orthorhombic Pd₄CdSi₃ [#31] / r2SCAN meta-GGA / volume 15.6 Å³/atom
orthorhombic GeSO₄ [#62] / HSE06 hybrid DFT / calculated band gap 6.03 eV
trigonal Mo₈BS₁₆Br₃ [#147] / r²SCAN+rVV10 / volume 19.9 Å³/atom
monoclinic Sc₂Si₄O₁₁ [#15] / r2SCAN meta-GGA / εs 8.7
trigonal ZnBe₂Te₃ [#156] / r²SCAN+rVV10 / volume 24.3 Å³/atom
orthorhombic ordered Ga₀.₂Al₀.₈P [#36], temperature: 300, grain: 20 / Boltzmann equation in the hybrid HSE06 / direction-averaged lattice thermal conductivity κ_lat at 300 K from the HSE06 phonon BTE 39.97 W/(m K) / κL along the lowest-κ direction at 300 K (HSE06, BTE) 33.61 W/(m K) / anisotropy factor κ_lat(max)/κ_lat(min) at T = 300 K from the BTE with the HSE06 hybrid functional 1.35 / HSE06-BTE average phonon linewidth normalized by frequency at 300 K 0.38 % / coherence (tunnelling) conductivity normalised to total κL at 300 K (HSE06 + BTE) 0.75 % / average lattice thermal conductivity at 300 K for a grain size of 20 nm (HSE06) 5.7 W/(m K)
MgNi2V2O8 [Cmce] / r²SCAN with the gap of HSE06, with independent particles / imaginary part of the film's refractive index at 193 nm 1.31 / film refractive index at 193 nm 2.55
trigonal Re₃H [#162], (0001) surface plane / r2SCAN meta-GGA / electron work function 4.83 eV
orthorhombic IrV₇O₁₆ [#65] / r²SCAN+U / volume 10.0 Å³/atom
tetragonal Cu₂ZnBeTe₄ [#121], spin-orbit: if heavy / the Boltzmann equation for a metal (on r²SCAN's electron-phonon coupling, with PBEsol's spin-orbit correction) / phonon-limited electrical resistivity at 300 K (r2SCAN, including any spin-orbit correction) 32.54 uOhm cm / phonon-limited resistivity at 300 K along the most conductive direction (r2SCAN, with any spin-orbit correction) 28.92 uOhm cm / ratio of worst-direction to best-direction resistivity in r2SCAN, after any SOC correction 1.50 / r2SCAN electron mean free path at 300 K, including any spin-orbit correction 7.1 nm / Drude scattering time τ at 300 K 13.4 fs / r2SCAN square-wire resistivity ρ (w = 8 nm, T = 300 K, any SOC correction included) 49.2 uOhm cm
tetragonal Th₂Bi₃Te [#99], spin-orbit: if heavy / Ziman's formula (on r²SCAN's electron-phonon coupling, with PBEsol's spin-orbit correction) / relative increase in electron-phonon resistivity with temperature at 300 K in r²SCAN (spin-orbit correction included, if any) 0.343 % per K
MgCd2S3 [Cmc21] / HSE06, with r²SCAN's spin-orbit correction / calculated bandgap of the photodiode absorber 2.92 eV